Calculated properties

At the r2SCAN+rVV10 level, La5Ge3P in P63/mcm shows a D_calc of 6.03 g/cm3, a decomposition energy (negative if stable) of 91 meV per atom, an E_coh per atom of 5.17 eV atom⁻¹ and a DOS(E_F) of 0.06 per eV per atom.

According to r2SCAN+rVV10, At6Li2Pd in P-31m, No. 162 has a D_calc of 7.32 g/cm3 and a decomposition energy (negative if stable) of 40 meV per atom.

At the r2SCAN+rVV10 level, CuLaSb2 in P4/nmm, No. 129 shows a D_calc of 7.48 g/cm3, a decomposition energy (negative if stable) of -15 meV per atom, an E_coh per atom of 4.33 eV atom⁻¹ and a DOS(E_F) of 0.35 per eV per atom.

Measurements on PPbS4Tl (Pnma) find a density of 5.405 g/cm³ (orthorhombic, X-ray density). According to r2SCAN+rVV10, PPbS4Tl in Pnma, No. 62 has a D_calc of 5.41 g/cm3, a decomposition energy (negative if stable) of 6 meV per atom and an E_coh per atom of 3.59 eV atom⁻¹.

At the DFT (r2SCAN) level, CuF2NbO2 in Cmcm, No. 63 shows a D_calc of 4.93 g/cm3 and an E_coh per atom of 5.41 eV atom⁻¹.

According to vdW-DF3-opt2, AuF6Hg2Nb in P312, No. 149 has a D_calc of 8.40 g/cm3, a decomposition energy (negative if stable) of 37 meV per atom and a DOS(E_F) of 0.08 per eV per atom.

According to r2SCAN+rVV10, HfSc2Se4 in P21/m, No. 11 has a D_calc of 6.28 g/cm3, a decomposition energy (negative if stable) of 38 meV per atom, an E_coh per atom of 5.47 eV atom⁻¹ and a DOS(E_F) of 0.39 per eV per atom.

According to DFT (r2SCAN), SrIn2 in P63/mmc has a D_calc of 5.90 g/cm3, a decomposition energy (negative if stable) of -64 meV per atom, an E_coh per atom of 2.82 eV atom⁻¹ and a DOS(E_F) of 0.11 per eV per atom.